Task: estimate the MACE-MPA-0 (machine-learned potential) result for Ca₃Al₃Ge₂NbO₁₄ (space group #150) (lattice fixed to that of Ca₃Al₃Si₂NbO₁₄).
Answer: C44 44.91 GPa, isotropic Poisson ratio (VRH) 0.342, longitudinal sound velocity vl (polycrystalline) 6.544 km/s, transverse acoustic velocity vT in polycrystalline form 3.211 km/s and Debye temperature from elastic constants 464.3 K

Q: What does SevenNet-l3i5 (machine-learned potential) give for intermetallic Nb₅CuAl₄ (space group #123)?
A: The C44 is 67.80 GPa, the isotropic Poisson ratio (VRH) is 0.396, the longitudinal sound velocity vl (polycrystalline) is 5.585 km/s, the transverse acoustic velocity vT in polycrystalline form is 2.318 km/s and the Debye temperature from elastic constants is 306.7 K.

Task: estimate the MACE-MPA-0 (machine-learned potential) result for intermetallic MoPt₅ (space group #189).
Answer: C44 63.15 GPa, isotropic Poisson ratio (VRH) 0.361, longitudinal sound velocity vl (polycrystalline) 4.372 km/s, transverse acoustic velocity vT in polycrystalline form 2.038 km/s and Debye temperature from elastic constants 273.3 K

Q: What does PET-OMat-S (machine-learned potential) give for intermetallic PdAu₆Al (space group #139)?
A: The C44 is 16.65 GPa, the isotropic Poisson ratio (VRH) is 0.443, the longitudinal sound velocity vl (polycrystalline) is 3.108 km/s, the transverse acoustic velocity vT in polycrystalline form is 0.993 km/s and the Debye temperature from elastic constants is 130.6 K.